DFT results

crystal	case	theory	remark	stable charge across the gap of monolayer WSe2 [e]
O dangling bond (backed by two Hf) with F in place of the O near the interface of amorphous HfO2 on monolayer WSe2	1.5 Å into the a-HfO2 from interface 1	r2SCAN+rVV10	one site in one model; shallow levels aren't counted	0.00